- BaSnZr2O6 (Pmm2): HSE06@PBE calculated direct band gap 4.343 eV
- diamond cubic Si: SCAN calculated direct band gap 2.857 eV; vs observed: smallest direct gap = 3.5 eV (298 K, at zone centre)
- tetragonal ordered Ba$_{0.5}$Ca$_{0.5}$TiO$_3$ (P4/mmm), under uniaxial strain of +2.25% in the [100] direction: GGA-PBEsol calculated direct band gap 1.986 eV
- monoclinic Sn$_5$Cd$_3$O$_8$ (Cm): DFT-LDA calculated direct band gap 0.612 eV